Computed values

- Pt4GeSi3 (Cm), +2.25% shear strain between [100] and [001]: DFT-PBEsol calculated band gap Eg 0.0 eV
- Re₂CoB₂ (P4/mbm): DFT-PBEsol formation energy from the elements -0.3 eV/atom
- AlGaSe₃ (R32): DFT-PBEsol formation energy from the elements -0.6 eV/atom
- CsRbPdIBr₅ (Imm2): DFT (LDA) calculated band gap Eg 0.2 eV
- MgZnO₂ (R3m): MACE-MPA-0+D3(BJ) (machine-learned potential) atomic volume 12 Å3/atom
- VNbC₂ (P6̄m2): DFT-PBE a-axis lattice constant 2.963 Å, c lattice constant 5.529 Å, volumetric mass density 6.631 g/cm^3, mean distance to the closest neighbouring atom 2.174 Å, shortest V nearest-neighbour distance 2.147 Å, d_max from V to its first coordination shell 2.147 Å
- MgHg₂ZnO₄ (Pmmm): MACE-MPA-0 (machine-learned potential) atomic volume 13 Å3/atom
- HgZnS₂ (P3m1), at 2 GPa: DFT-PBEsol volumetric change -2.829 %